{"formula": "ZnScAlSe3Te", "sg": "P1", "xc": "DFT (r2SCAN)", "crystal density [g/cm3]": 4.284, "⟨d_NN⟩ [Å]": 2.468, "a-axis length [Å]": 5.671, "b-axis lattice constant [Å]": 5.686, "c-axis lattice parameter [Å]": 7.202, "average of the 4 shortest interatomic distances from the Sc site [Å]": 2.632}
{"formula": "tetragonal La2InSn", "sg": "No. 123", "case": "lattice parameters set to La2InGa values", "xc": "PET-MAD-S 1.6 (machine-learned potential)", "remark": "doubtful: it relaxed to a cell whose proportions differ from the given one's by over 8%", "lowest ω_opt(Γ) (< 0 if imaginary) [cm^-1]": 70.25}
{"formula": "tetragonal LiAcPb2Se4", "sg": "No. 139", "xc": "r2SCAN+SOC", "calculated lowest direct bandgap [eV]": 0.309}
{"formula": "trigonal Ba2ZnH6", "sg": "No. 164", "xc": "DFT (r2SCAN)", "crystal density [g/cm3]": 4.771, "⟨d_NN⟩ [Å]": 2.044, "a-axis length [Å]": 5.522, "c-axis lattice parameter [Å]": 4.561, "average of the 6 shortest interatomic distances from the Zn site [Å]": 1.848}
{"formula": "orthorhombic Hf2TaTiN2", "sg": "No. 38", "xc": "DFT (r2SCAN)", "density of states N(E) averaged over approximately E_F ± 0.2 eV [states/eV per atom]": 0.389, "intraband plasma frequency ω_p (isotropic average) [eV]": 3.868, "⟨ρλ⟩ (orientational average) [10⁻¹⁶ Ω m²]": 15.34}
{"formula": "monoclinic InAl7N5P3", "sg": "No. 6", "xc": "hybrid DFT (HSE06)", "CBM effective mass [m_e]": 0.31}
{"formula": "Zn3Sn2Te5", "sg": "C2/m", "xc": "PET-OMAD-S (machine-learned potential)", "remark": "without LO-TO splitting", "highest optical phonon frequency at Γ [cm^-1]": 146}
{"formula": "cubic RhAgCu4", "sg": "No. 216", "xc": "HISS", "density of states N(E) averaged over approximately E_F ± 0.2 eV [states/eV per atom]": 0.256, "Hill-averaged shear modulus G_H [GPa]": 54.58, "Young's modulus E in the Hill approximation [GPa]": 144.8, "elastic constant C11 [GPa]": 195.5, "elastic constant C12 [GPa]": 111.1, "elastic constant C44 [GPa]": 64.81}
{"formula": "tetragonal In4Bi2SbSe", "sg": "No. 121", "xc": "DFT (PBEsol)", "elastic constant C33 [GPa]": 44.41, "elastic constant C44 [GPa]": 12.05, "largest normal-mode wavenumber at the simulation cell's Brillouin-zone center [cm^-1]": 153.9, "excess enthalpy over a mechanical mixture of I-42m In4Sb3Se and I-42m In4Bi3Se [meV per atom]": 6.240, "Poisson's ratio from the Hill-averaged bulk and shear moduli": 0.377, "speed of sound (longitudinal, polycrystalline) [km/s]": 2.827}
{"formula": "TiAl4", "sg": "I4/m", "xc": "optB88-vdW", "volume per atom [Å3/atom]": 16.3}
{"formula": "tetragonal TiRh2Ga", "sg": "No. 139", "xc": "DFT (PBEsol)", "volume per atom [Å3/atom]": 13.8}
{"formula": "cubic LiNbF6 (lithium hexafluoroniobate)", "sg": "No. 225", "xc": "DFT (PBEsol)", "volume per atom [Å3/atom]": 15.0}